First-principles data

Compound & Symmetry & Case & Theory & Remark & Result \\
\hline
IrAg2Zn8 & Immm & - & SevenNet-0 (machine-learned potential) & doubtful: it relaxed to a cell whose proportions differ from the given one's by over 8% & volume 15.5 Å³/atom \\
ordered Hf0.5Zr0.5SSe & P2_1/m & 2D sheet, 4-layer-thick film & HSE06+D3 & - & ionization energy 6.45 eV \\
BeGaSiN3 & Cc & - & DFT-r2SCAN & - & bulk modulus 219 GPa \\
MgPtO3 & R3c & Zn substituting for Mg, 1 in 8 & DFT-r2SCAN & - & onset of strong absorption (10 per μm) 2.151 eV; reflectance at 589 nm 33.64 %; refractive index at 589 nm 3.712; refractive index at 193 nm 1.227; extinction coefficient at 193 nm 1.245 \\